DFT (PBEsol) gives the HgZn4S3Se2 (100) surface (space group Imm2) (7.9 Å thick film) a CBM depth below vacuum of 4.2 eV.

MS0 predicts that the GaAlSb2 (110) surface (space group I-42d) (17.4 Å thick film) has a CBM depth below vacuum of 4.0 eV.

r2SCAN meta-GGA predicts that the (010) surface of CsK2Br3 (space group Immm) (3.4 Å film) has a CBM depth below vacuum of 1.0 eV.

HISS predicts that the SrYAgSTe2 (010) surface (space group Cmcm) (14.3 Å thick film) has a CBM depth below vacuum of 2.2 eV.

DFT (PBEsol) gives the Sc2MoO6 (001) surface (space group P4_2/mnm) (18.5 Å thick film) a CBM depth below vacuum of 2.7 eV.

HSE06 hybrid DFT predicts that the Na2PtS2 (100) surface (space group Cmc2_1) (3.6 Å thick film) has a CBM depth below vacuum of 2.7 eV.

DFT (PBEsol) gives the NaLi4NBr2 (11-20) surface (space group R-3m) (7.6 Å thick film) a CBM depth below vacuum of 2.2 eV.

HSE06 hybrid DFT predicts that the Cs2CuAuCl6 (100) surface (space group I4/mmm) (14.2 Å thick film) has a CBM depth below vacuum of 4.9 eV.

DFT (PBEsol) predicts that the chalcopyrite-ordered Ga2AsSb (110) surface (8.4 Å thick film) has a CBM depth below vacuum of 4.0 eV.

rev-vdW-DF2 gives the (110) surface of InAlBi2 (space group I-42d) (9.3 Å film) a CBM depth below vacuum of 4.0 eV.

DFT-LDA predicts that the (100) surface of In4GaAsSb4 (space group Imm2) (9.0 Å film) has a CBM depth below vacuum of 4.2 eV.

HSE12 predicts that the Ba5Bi2O2 (001) surface (space group C2/m) (15.5 Å thick film) has a CBM depth below vacuum of 1.7 eV.

WC gives the Tl2HgSiSe4 (100) surface (space group I-42m) (11.9 Å thick film) a CBM depth below vacuum of 4.5 eV.

HISS gives a sheet of Sr2CaI6 a CBM depth below vacuum of 2.2 eV.

DFT (PBEsol) gives the (001) surface of BaLa2SnO6 (space group P21/c) (17.4 Å film) a CBM depth below vacuum of 1.1 eV.

rVV10 gives a sheet of Nb2Mo2S3Se5 (space group Cm) (1 layer) (remark: doubtful) a CBM depth below vacuum of 5.7 eV.

DFT (PBEsol) gives the BeHgS2 (100) surface (space group Pmn2_1) (7.4 Å thick film) a CBM depth below vacuum of 4.2 eV.

HSE06 hybrid DFT predicts that the (010) surface of In3GaNAs3 (space group Cm) (10.1 Å film) has a CBM depth below vacuum of 4.4 eV.

HSEsol gives a sheet of Hf3S4Se2 (space group P31m) (2-layer slab) (remark: doubtful) a CBM depth below vacuum of 4.9 eV.

r2SCAN meta-GGA predicts that the BaZn2Sb2 (11-20) surface (space group P-3m1) (6.8 Å thick film) has a CBM depth below vacuum of 2.8 eV.

DFT (PBEsol) predicts that a sheet of ScBi2SbSe6 (remark: doubtful) has a CBM depth below vacuum of 4.9 eV.

HISS gives the InAl2B2As5 (11-20) surface (space group R3m) (3.8 Å thick film) a CBM depth below vacuum of 3.8 eV.

r²SCAN+D3(BJ)-ATM gives the Cd2Hg2ZnTe5 (100) surface (space group I-4m2) (9.1 Å thick film) a CBM depth below vacuum of 4.1 eV.

r2SCAN meta-GGA gives the (010) surface of Rb2TiBr4I2 (space group C2/m) (11.2 Å film) a CBM depth below vacuum of 4.8 eV.